crystal, symmetry, functional, formation energy [eV atom⁻¹], experiment
KCaI₃, No. 63, hybrid DFT (HSE06), -1.73, -
PbGe₃, No. 115, r2SCAN+rVV10, 0.19, -
NiIn31Te16S32, Cm, r2SCAN+rVV10, -0.59, -
WSi₃₅C₃₆, No. 156, DFT (r2SCAN), -0.23, -
PoO₂, No. 61, hybrid DFT (HSE06), -0.92, "PoO2 (cubic, Fm-3m): formation enthalpy -0.871 eV/atom (298.15 K)"
Ba2CuO2Cl, R-3m, r2SCAN+rVV10, -2.38, -
Hf2Bi, I4/mmm, DFT (r2SCAN), -0.14, -
Mg₂CdS₃, No. 43, r2SCAN+rVV10, -1.36, -
Sr2BN2I, P21/m, DFT (r2SCAN), -1.50, -
Mg₃ZrCu₈, No. 156, DFT (r2SCAN), -0.14, -
Cs₃Au₂, No. 62, DFT (r2SCAN), -0.27, -
Ba₂V₂O₅, No. 123, DFT (r2SCAN), -2.77, -